Task: estimate the r²SCAN+rVV10 result for the etch step (*Si)2SiF2 + F(g) → (*Si)SiF3 + *Si• (F• breaking the Si-Si back bond; once the site has reacted with 1 F2) on Si$_{0.5}$Ge$_{0.5}$(100)(2×1) with one F per dimer atom (at a site where one Si atom starts bonded to F at 1.59, F at 1.59, Si at 2.34, Si at 2.35 Å, 1.22 nm² cell) (remark: its electronic state is in doubt; one random arrangement of the alloy).
Answer: zero-point contribution to the reaction energy, referenced to the separated reactants and taken to the product 0.06 eV